Simulation summary

With SevenNet-l3i5 (machine-learned potential), we obtain for L21 Co2FeAl (-1.2% [001] uniaxial strain) an E_strain of 0.191 meV atom⁻¹ and a tension-positive uniaxial stress of -0.459 GPa.
Calculations on K2CsSbO4 [I-4] with PBEsol yield a mean atomic volume of 22.2 A^3/atom.